CaPb2 (space group P6_3/mmc), on the lattice of CaIn2 by SevenNet-l3i5 (machine-learned potential) → highest phonon frequency at q = 0 for the cell used in the calculation 154.3 cm⁻¹
rhombohedral elemental antimony (space group R-3m) by PET-MAD-S 1.6 (machine-learned potential) → highest phonon frequency at q = 0 for the cell used in the calculation 159.8 cm⁻¹
gray arsenic (space group R-3m) by PET-OMat-S (machine-learned potential) → highest phonon frequency at q = 0 for the cell used in the calculation 246.8 cm⁻¹
lead titanium oxide (space group I4/mcm) by DFT (LDA) → highest phonon frequency at q = 0 for the cell used in the calculation 810.4 cm⁻¹